P21/m TiS3(001) on P42/mnm Bi2MgO6(110) | r²SCAN+rVV10 | ideal work of separation: 0.862 J m⁻² | minimum atom–atom distance between film and substrate: 1.57 angstrom | interface dipole potential step ΔV: -2.06 eV
P4/mmm NbRu(101) on P63/mmc AgAlO2(10-10) | r²SCAN+rVV10 | minimum atom–atom distance between film and substrate: 1.93 angstrom | interface dipole potential step ΔV: -0.216 eV
R-3m RbNdSe2(10-14) with a Fm-3m Al(110) overlayer | r²SCAN+rVV10 with HSE06 band edges (remark: this method failed a lab check: a barrier's change between two metals on one substrate; 4f levels left out) | Schottky barrier Φn: 0.646 eV | Schottky barrier Φp: 1.86 eV
P-3m1 PtS2(0001)/P-31m SrSb2O6(11-20) | r²SCAN+rVV10 with HSE06 band edges | valence band offset Ev(PtS2) − Ev(SrSb2O6): 2.68 eV | conduction band offset Ec(PtS2) − Ec(SrSb2O6): -0.979 eV
R-3m MoB2(10-14) on P-4m2 AlGaAs2(100) [zincblende (110)] | r²SCAN+rVV10 | minimum atom–atom distance between film and substrate: 2.11 angstrom | interface dipole potential step ΔV: 0.330 eV
WSi2N4/PtSeTe heterobilayer | HSE06 with r²SCAN's spin-orbit shift | calculated Eg(PtSeTe): 1.13 eV | calculated Eg(WSi2N4): 2.73 eV
P21/c Ba3As14(010)/Pbam Bi2Al4O9(100) | r²SCAN+rVV10 with HSE06 band edges | valence band offset Ev(Ba3As14) − Ev(Bi2Al4O9): 1.06 eV | conduction band offset Ec(Ba3As14) − Ec(Bi2Al4O9): -1.04 eV
Cmcm TlI(010) on P-31m SrSb2O6(10-11) | r²SCAN+rVV10 | ideal work of separation: 0.403 J m⁻² | minimum atom–atom distance between film and substrate: 2.67 angstrom | interface dipole potential step ΔV: -0.501 eV
I4/mmm Sr4As2O(001) on Pm-3m SrZrO3(100) | r²SCAN+rVV10 | ideal work of separation: 0.971 J m⁻² | minimum atom–atom distance between film and substrate: 2.48 angstrom | interface dipole potential step ΔV: 0.432 eV
CuZn(110)/quartz-type SiO2(0001) interface | r²SCAN+rVV10 with HSE06 band edges | Schottky barrier Φn: 2.68 eV
Zr5VC3 (space group C2/m, #12) | DFT (r2SCAN) | incompressibility: 160 GPa
R3m InGaZnO4(11-20) on P3221 SiO2(10-10) | r²SCAN+rVV10 with HSE06 band edges | valence band offset Ev(InGaZnO4) − Ev(SiO2): 0.940 eV | conduction band offset Ec(InGaZnO4) − Ec(SiO2): -3.94 eV